First-principles data

r2SCAN+rVV10 gives the reaction O-H* + Al(acac)3 → O-Al(acac)2* + Hacac (first ligand exchange) on hydroxylated α-cristobalite SiO$_2$(101) (single silanols, 4.9 OH/nm²) (in-plane supercell area of 1.63 nm²) a d_Al–O (newly formed bond, final state) of 1.74 angstrom.